Computed values

compound  case  functional  remark  result
low-cristobalite SiO2(101) carrying 4.9 single (Q³) SiOH groups per 100 Å²  reaction O-H* + Si3H8 → O-SiH2(SiH3)* + SiH4 (first ligand exchange), 1.63 nm² cell  transition-state theory on HSE06-D3(BJ)//r2SCAN+rVV10  r2SCAN+rVV10 missed its lab check on barriers  log10 of the pseudo-first-order rate constant (s⁻¹) for reaction of a free site with the gas at 1 Torr and 100 °C -15.8; log10 of the pseudo-first-order rate constant (s⁻¹) for reaction of a free site with the gas at 1 Torr and 200 °C -12.4; log10 of the pseudo-first-order rate constant (s⁻¹) for reaction of a free site with the gas at 1 Torr and 300 °C -10.2; log10 of the pseudo-first-order rate constant (s⁻¹) for reaction of a free site with the gas at 1 Torr and 400 °C -8.6; log10 k for the surface reaction of the adsorbed reactant (k in s⁻¹, 100 °C) -11.9; log10 k for the surface reaction of the adsorbed reactant (k in s⁻¹, 200 °C) -6.9
ZnF2(110)  ligand transfer F* + GeCl4 → Cl* + GeFCl3, which hands Cl to a top Zn atom (originally bonded to 5 F), 1.65 nm² cell  transition-state theory on rev-vdW-DF2//r2SCAN+rVV10  r2SCAN+rVV10 missed its lab check on barriers; the products lie above the transition state  log10 of the rate of passing over the activation barrier in s⁻¹ per available site, gas reactant at 1 Torr, 150 °C 1.1; log10 of the rate of passing over the activation barrier in s⁻¹ per available site, gas reactant at 1 Torr, 250 °C 1.0; log10 of the rate of passing over the activation barrier in s⁻¹ per available site, gas reactant at 1 Torr, 350 °C 1.0; log10 k (k in s⁻¹) at 150 °C, starting from the adsorbed state 5.7; log10 k (k in s⁻¹) at 250 °C, starting from the adsorbed state 6.9; log10 k (k in s⁻¹) at 350 °C, starting from the adsorbed state 7.7
Ge(001)-(2×1):H  reaction SiH3CH3(g) + H* → SiH2CH3* + H2(g) (exchange with a surface group; the two bonds swap partners) at a surface Sn atom next to Ge, 2.56 nm² cell  transition-state theory on ωB97M-V//r2SCAN+rVV10 with a CCSD(T) cluster correction  not checked against measurements; a lower path may exist  log10 of the gas-surface reaction rate in s⁻¹ per free site at a reactant gas pressure of 1 Torr and 300 °C -16.4; log10 of the gas-surface reaction rate in s⁻¹ per free site at a reactant gas pressure of 1 Torr and 400 °C -13.5; log10 of the gas-surface reaction rate in s⁻¹ per free site at a reactant gas pressure of 1 Torr and 500 °C -11.4; log10 k (s⁻¹) for barrier crossing from the adsorbed state, 300 °C -8.7; log10 k (s⁻¹) for barrier crossing from the adsorbed state, 400 °C -5.6; log10 k (s⁻¹) for barrier crossing from the adsorbed state, 500 °C -3.2
H/Ge(110) at a coverage of one H on every top-layer Ge atom  etch step (*Ge)(*GeH)2GeCl + H2O(g) → (*Ge)(*GeH)GeCl(OH) + *GeH2 (H2O breaking the Ge-Ge chain bond), 1.36 nm² cell  transition-state theory on HSE06-D3(BJ)//r2SCAN+rVV10 with a ωB97M-V cluster correction  r2SCAN+rVV10 missed its lab check on barriers  log₁₀[r(1 Torr, 25 °C)/s⁻¹] for reaction from the gas phase (r per free site) -37.3; log₁₀[r(1 Torr, 250 °C)/s⁻¹] for reaction from the gas phase (r per free site) -20.2; log₁₀[r(1 Torr, 600 °C)/s⁻¹] for reaction from the gas phase (r per free site) -11.0; log₁₀ of the surface reaction rate constant k (s⁻¹) from the adsorbed state at 25 °C -31.9; log₁₀ of the surface reaction rate constant k (s⁻¹) from the adsorbed state at 250 °C -13.7
2×1-reconstructed Si(100) surface with each dimer atom capped by a single hydrogen atom  reaction Si-H* + Si3H8 → Si-SiH2(SiH3)* + SiH4 (ligand exchange on a hydrogen-ended surface), 1.18 nm² cell  transition-state theory on HSE06-D3(BJ)//r2SCAN+rVV10 with a ωB97M-V cluster correction  not checked against measurements  log10 of the pseudo-first-order rate constant (s⁻¹) for reaction of a free site with the gas at 1 Torr and 100 °C -26.0; log10 of the pseudo-first-order rate constant (s⁻¹) for reaction of a free site with the gas at 1 Torr and 200 °C -20.5; log10 of the pseudo-first-order rate constant (s⁻¹) for reaction of a free site with the gas at 1 Torr and 300 °C -16.9; log10 of the pseudo-first-order rate constant (s⁻¹) for reaction of a free site with the gas at 1 Torr and 400 °C -14.3; log10 k for the surface reaction of the adsorbed reactant (k in s⁻¹, 100 °C) -21.9; log10 k for the surface reaction of the adsorbed reactant (k in s⁻¹, 200 °C) -14.7
otherwise clean AlSb(110)  reaction AsH3(g) + CH3* → AsH2* + CH4(g) (exchange with a surface group; the molecule's H atom bonds to the surface group's C atom, and the rest of the molecule stays on the surface) at a surface Al atom, a neighbouring Sb bears H, 1.61 nm² cell  transition-state theory on r2SCAN+rVV10  not checked against measurements  log10 of the gas-surface reaction rate in s⁻¹ per free site at a reactant gas pressure of 1 Torr and 400 °C 0.4; log10 of the gas-surface reaction rate in s⁻¹ per free site at a reactant gas pressure of 1 Torr and 550 °C 0.6; log10 of the gas-surface reaction rate in s⁻¹ per free site at a reactant gas pressure of 1 Torr and 700 °C 0.8; log10 k (s⁻¹) for barrier crossing from the adsorbed state, 400 °C 4.7; log10 k (s⁻¹) for barrier crossing from the adsorbed state, 550 °C 5.9; log10 k (s⁻¹) for barrier crossing from the adsorbed state, 700 °C 6.8
β-Si3N4(0001) with NH2 at 6.0 × 10¹⁴ cm⁻² and NH at 6.0 × 10¹⁴ cm⁻²  reaction B-N-H* + AlMe3 → B-N-AlMe2* + CH4 (next cycle's ligand exchange; following N-H* + BCl3 → N-BCl2* + HCl and then N-BCl2* + NH3 → N-BCl(NH2)* + HCl and then N-BCl(NH2)* + NH3 → N-B(NH2)2* + HCl; the grafted B is bonded to one NH of the surface), 1.50 nm² cell  transition-state theory on HSE06-D3(BJ)//r2SCAN+rVV10  r2SCAN+rVV10 missed its lab check on barriers  log10 of the pseudo-first-order rate constant (s⁻¹) for reaction of a free site with the gas at 1 Torr and 300 °C 0.9; log10 of the pseudo-first-order rate constant (s⁻¹) for reaction of a free site with the gas at 1 Torr and 400 °C 0.6; log10 k for the surface reaction of the adsorbed reactant (k in s⁻¹, 100 °C) -2.7; log10 k for the surface reaction of the adsorbed reactant (k in s⁻¹, 200 °C) 0.6; log10 k for the surface reaction of the adsorbed reactant (k in s⁻¹, 300 °C) 2.8; log10 k for the surface reaction of the adsorbed reactant (k in s⁻¹, 400 °C) 4.3
OH-terminated β-Ga2O3(010) with 5.8 terminal OH/nm² plus 5.8 bridging OH/nm²  reaction O-SnMe3* + H2O → O-SnMe2(OH)* + CH4 (co-reactant's ligand exchange; following O-H* + SnMe4 → O-SnMe3* + CH4; the grafted Sn is bonded to one O of the surface), 1.37 nm² cell  transition-state theory on RPBE//r2SCAN+rVV10  r2SCAN+rVV10 missed its lab check on barriers  log10 of the gas-surface reaction rate in s⁻¹ per free site at a reactant gas pressure of 1 Torr and 100 °C -14.8; log10 of the gas-surface reaction rate in s⁻¹ per free site at a reactant gas pressure of 1 Torr and 200 °C -11.5; log10 of the gas-surface reaction rate in s⁻¹ per free site at a reactant gas pressure of 1 Torr and 300 °C -9.4; log10 of the gas-surface reaction rate in s⁻¹ per free site at a reactant gas pressure of 1 Torr and 400 °C -7.9